First-principles data

## initially bare Cu(111), after adsorbing 4.6 F per nm², removal of one surface atom as CuF2(g), 0.66 nm² cell
r2SCAN+rVV10 results
remark: not checked against measurements; an upper bound
ΔE_rem (minimum over sites found, any ligands supplied by the surface): 4.64 eV

## Si(111) bearing one H per top Si atom, following adsorption of 6.9 H per nm², removal of one surface atom as SiH2(g), 1.15 nm² surface cell
rev-vdW-DF2//r2SCAN+rVV10 results
remark: not checked against measurements; a rebuilt layer, which a real surface needn't reach; an upper bound
ΔE_rem (minimum over sites found, any ligands supplied by the surface): 2.36 eV

## HBr/In2O3(111) (bixbyite phase, coverage 5.1 nm⁻², clean starting surface), removal of one surface atom as H2O(g), 1.78 nm² surface cell
r2SCAN+rVV10 results
remark: not checked against measurements; a rebuilt layer, which a real surface needn't reach; an upper bound
ΔE_rem (minimum over sites found, any ligands supplied by the surface): 0.97 eV

## Cl-adsorbed monolayer MoS2 at a coverage of 8.6 Cl nm⁻², removal of one surface atom as SCl2(g), 1.40 nm² surface cell
HSE06//r2SCAN+rVV10 results
remark: not checked against measurements; a rebuilt layer, which a real surface needn't reach; an upper bound
ΔE_rem (minimum over sites found, any ligands supplied by the surface): 0.94 eV

## amorphous HfO2 with 6.7 OH per nm², after replacing 6.7 OH per nm² by F, removal of one surface atom as HfF4(g), 1.20 nm² cell
HSE06//r2SCAN+rVV10 results
remark: not checked against measurements; a rebuilt layer, which a real surface needn't reach; an upper bound; one patch of a glass that a learned potential made
ΔE_rem (minimum over sites found, any ligands supplied by the surface): 5.35 eV

## 4H-SiC(0001), with one H on each top Si atom, after adsorbing 2.0 O per nm², removal of one surface atom as SiO(g), 0.98 nm² surface cell
HSE06//r2SCAN+rVV10 results
remark: not checked against measurements; a rebuilt layer, which a real surface needn't reach; an upper bound; on the hexagonally stacked one of this polytype's two terraces
ΔE_rem (minimum over sites found, any ligands supplied by the surface): 6.91 eV

## Cl-covered TiN(100) at a coverage of 16.8 Cl atoms/nm², starting from the clean surface, removal of one surface atom as TiCl3(g), 0.71 nm² surface cell
RPBE//r2SCAN+rVV10 results
remark: not checked against measurements; a rebuilt layer, which a real surface needn't reach; an upper bound; the slab may be too thin
ΔE_rem (minimum over sites found, any ligands supplied by the surface): 0.45 eV

## O adsorbed on clean Pt(111), coverage 3.7 nm⁻², removal of one surface atom as Pt(g), 0.80 nm² surface cell
RPBE//r2SCAN+rVV10 results
remark: not checked against measurements; an upper bound
ΔE_rem (minimum over sites found, any ligands supplied by the surface): 5.44 eV

## initially clean Ge(100)-p(2×2) with buckled dimers after adsorption of 3.1 N atoms per nm², removal of one surface atom as Ge(g), 1.28 nm² surface cell
RPBE//r2SCAN+rVV10 results
remark: not checked against measurements; a rebuilt layer, which a real surface needn't reach; an upper bound
ΔE_rem (minimum over sites found, any ligands supplied by the surface): 4.04 eV

## AlN(10-10), with one NH2 on each top Al and one H on each top N, after adsorbing 4.3 HCl per nm², removal of one surface atom as NH3(g), 0.93 nm² surface cell
r2SCAN+rVV10 results
remark: not checked against measurements; an upper bound
ΔE_rem (minimum over sites found, any ligands supplied by the surface): 0.98 eV

## Br adsorbed on clean Al(111), coverage 4.8 nm⁻², removal of one surface atom as AlBr2(g), 0.83 nm² surface cell
RPBE//r2SCAN+rVV10 results
remark: not checked against measurements; a rebuilt layer, which a real surface needn't reach; an upper bound
ΔE_rem (minimum over sites found, any ligands supplied by the surface): 1.65 eV

## H adsorbed on clean Ni(110), coverage 5.9 nm⁻², removal of one surface atom as Ni(g), 0.68 nm² surface cell
RPBE//r2SCAN+rVV10 results
remark: not checked against measurements; an upper bound; its electronic state is in doubt
ΔE_rem (minimum over sites found, any ligands supplied by the surface): 4.56 eV